Formula & Symmetry & System & Method & Remark & Result & lab value \\
\hline
lonsdaleite (C) & - & - & LDA (VWN) & - & m$_h$* (harmonic average over directions) 0.463 m₀ & C (diamond, Fd-3m): hole mass = 0.75 m_e (298 K) \\
orthorhombic tantalum vanadium carbide (TaV$_3$C$_4$) & Cmmm & - & PET-OMAD-S (machine-learned potential) & - & lowest Γ-point phonon frequency excluding acoustic modes (imaginary reported as negative) -67.84 1/cm & - \\
scheelite-type NaO$_4$I & - & +3% biaxial strain in (001), no Poisson relaxation & optB88-vdW & - & conduction-band effective mass 0.55 m₀ & - \\
Hf4CN3 & Cmmm & - & LDA & - & density of electronic states g(E) within roughly 0.2 eV on either side of the Fermi level 0.246 states/eV per atom & - \\
tetragonal copper hafnium vanadium oxide (Cu$_2$HfVO$_4$) & P4/mmm & - & WC & - & net spin moment 0.29 μ_B/atom & - \\
Sb4S3Te3 & - & sheet, +1% biaxial strain in its plane & GGA-PBE & - & computed smallest valence-to-conduction band gap at the same k-point 1.052 eV & - \\
orthorhombic iron gallium aluminum boride (Fe$_4$GaAlB$_4$) & Cmmm & - & GGA-PBEsol & - & net spin moment 0.49 μ_B/atom & - \\
Pb7CaZr8O24 & Pm-3m & - & GGA-PBEsol & doubtful: it includes the strain energy of another functional's geometry & formation energy -2.59 eV atom⁻¹ & - \\
hexagonal aluminum niobium nitride (Al$_3$Nb$_3$N$_8$) & P$\bar{6}$ & P = 15 GPa & HSE06@PBE & - & computed smallest valence-to-conduction band gap at the same k-point 2.766 eV & - \\
trigonal GeSi$_2$C$_2$Sn & P3m1 & - & PBE+D3(BJ) & - & computed band gap E$_g$ 0.00 eV & - \\
zinc chloride (ZnCl$_2$) & - & atomically thin sheet & GGA-PBE & - & IP 7.92 eV & - \\
tetragonal magnesium cobalt copper carbide (Mg$_2$Co$_3$Cu$_3$C$_2$) & P$\bar{4}$m2 & - & MACE-MPA-0 (machine-learned potential) & - & C$_{44}$ 44.23 GPa; Poisson's ratio (Voigt–Reuss–Hill average) 0.334; longitudinal sound velocity v$_l$ (polycrystalline) 6.068 km/s; aggregate shear-wave velocity V$_S$ 3.029 km/s; Debye characteristic temperature from elastic data 452.2 K & - \\